Computed values

Calculations on Cs2Zn3GaSb4 (C222) with r2SCAN+rVV10 yield a Vzz(Zn) of -1.90 10²¹ V/m², an EFG asymmetry parameter η at Zn of 0.65, a highest nuclear quadrupole resonance frequency for ⁶⁷Zn of 1.57 MHz and a quadrupole coupling constant of ⁶⁷Zn of 5.62 MHz.